Simulation summary

C₆H₆F₈O₆ (C2/c) / rVV10 (remark: doubtful) / hole mass (harmonic mean over directions): 2.428 m_e